First-principles data

Q: What does r2SCAN+SOC give for WRu₂Ir [Ama2]?
A: The average volume per atom is 14.2 A^3/atom.